Computed values

orthorhombic Cd₂SSe (Pmmn, #59) by r²SCAN => heat of formation -0.70 eV atom⁻¹
monoclinic AgAu₂In₄Pd₄Zn (Cm, #8) by AM05 (remark: doubtful: it includes the strain energy of another functional's geometry) => heat of formation -0.31 eV atom⁻¹
hexagonal Zr-Ir-Pd-Al compound Zr₃Ir₂PdAl₃ (P-62m, #189) by HSE (remark: doubtful: it includes the strain energy of another functional's geometry) => heat of formation -1.04 eV atom⁻¹
rhombohedral BaMgO₈Se₂ (R-3, #148) by GGA-PBEsol => heat of formation -1.63 eV atom⁻¹
tetragonal Y-Ag-Zn compound Y₃AgZn₂ (P4/mmm, #123) by MS-B86bl (remark: doubtful: it includes the strain energy of another functional's geometry) => heat of formation -0.39 eV atom⁻¹
trigonal magnesium iodide (MgI₂) (P3m1, #156) by r2SCAN+D3(BJ) => heat of formation -1.48 eV atom⁻¹ [experimental value: MgI2 (P-3m1): formation enthalpy = -86 kcal/mol (298 K)]
tetragonal lithium mercury indium sulfide (Li₃Hg₂In₃S₈) (P-4, #81) by GGA-PBEsol => heat of formation -0.76 eV atom⁻¹
tetragonal Ir₂MoNi₆Rh₆W (I-42m, #121) by HSE (remark: doubtful: the cell isn't fully relaxed) => heat of formation -0.06 eV atom⁻¹
monoclinic Cs₂KRbSe₂Te₄ (Cm, #8) by GGA-PBEsol => heat of formation -0.70 eV atom⁻¹
CoWP2 (P63/mmc) by HSE (remark: doubtful: it includes the strain energy of another functional's geometry) => heat of formation -0.48 eV atom⁻¹
Re2WNi12 (I4/m) by r2SCAN-L (remark: doubtful: it includes the strain energy of another functional's geometry) => heat of formation -0.05 eV atom⁻¹
monoclinic zirconium tantalum tungsten carbide (ZrTa₂WC₄) (C2/m, #12) by r²SCAN => heat of formation -0.61 eV atom⁻¹
tetragonal Ag-Au-Cu-In compound AgAuCu₂In₈ (I4/mmm, #139) by optB88-vdW (remark: doubtful: it includes the strain energy of another functional's geometry) => heat of formation -0.03 eV atom⁻¹
tetragonal Ba-Au-Ni-Sn compound BaAuNiSn₂ (P4/nmm, #129) by r2SCAN+rVV10 => heat of formation -0.53 eV atom⁻¹
tetragonal ytterbium copper arsenide (YbCuAs₂) (P4/nmm, #129) by PET-OMat-S (machine-learned potential) => heat of formation -0.78 eV atom⁻¹
trigonal Rh-Au-Sn compound RhAuSn₂ (P-3m1, #164) by GGA-PBEsol => heat of formation -0.37 eV atom⁻¹
rhombohedral GeSe₃Ti (R-3, #148), free-standing 2D crystal, 1L nanosheet by SevenNet-0 (machine-learned potential) (remark: doubtful: it includes the strain energy of another functional's geometry) => heat of formation -0.72 eV atom⁻¹
monoclinic tantalum niobium vanadium nitride (Ta₃Nb₂VN₃) (Cm, #8) by MS2 (remark: doubtful: it includes the strain energy of another functional's geometry) => heat of formation -0.96 eV atom⁻¹
Sc2HfIr2 (P-3m1) by r2SCAN+SOC (remark: doubtful: it includes the strain energy of another functional's geometry) => heat of formation -0.95 eV atom⁻¹
monoclinic Cu₂Ir₂O₅S (Cm, #8) by optPBE-vdW (remark: doubtful: it includes the strain energy of another functional's geometry) => heat of formation -0.65 eV atom⁻¹
monoclinic Cu-Pd-Au compound CuPdAu₁₀ (C2/m, #12) by optB86b-vdW (remark: doubtful: it includes the strain energy of another functional's geometry) => heat of formation -0.02 eV atom⁻¹
rhombohedral cobalt platinum nickel silicide (CoPtNiSi₃) (R3m, #160) by r²SCAN => heat of formation -0.33 eV atom⁻¹
trigonal tin bismuth selenide (SnBiSe) (P3m1, #156) by HSE (remark: doubtful: it includes the strain energy of another functional's geometry) => heat of formation -0.23 eV atom⁻¹
γ-copper molybdate (P-1, #2) by HSE (remark: doubtful: it includes the strain energy of another functional's geometry) => heat of formation -1.50 eV atom⁻¹
InAlPSb (P2221) by PET-OMat-S (machine-learned potential) => heat of formation -0.21 eV atom⁻¹
rhombohedral Ti-Pd-Sn compound Ti₂Pd₂Sn (R-3m, #166) by vdW-DF (remark: doubtful: it includes the strain energy of another functional's geometry) => heat of formation -0.42 eV atom⁻¹
orthorhombic Al₃CoCu₂Li₂Zr (Amm2, #38) by r²SCAN => heat of formation -0.21 eV atom⁻¹
tetragonal magnesium mercury lead phosphide (MgHgPb₂P₄) (I-4, #82) by r²SCAN => heat of formation -0.03 eV atom⁻¹
hexagonal indium gallium sulfide (InGaS₃) (P6₁, #169) by optB88-vdW (remark: doubtful: it includes the strain energy of another functional's geometry) => heat of formation -0.77 eV atom⁻¹
monoclinic Cu₄GeSnTe₆ (Cm, #8) by LDA => heat of formation 0.07 eV atom⁻¹
monoclinic indium aluminum sulfide (InAlS₂) (C2/m, #12) by SevenNet-0 (machine-learned potential) => heat of formation -0.81 eV atom⁻¹
tetragonal Co-Pt compound CoPt₂ (I4₁/amd, #141) by r2SCAN+rVV10 (remark: doubtful: it includes the strain energy of another functional's geometry) => heat of formation -0.13 eV atom⁻¹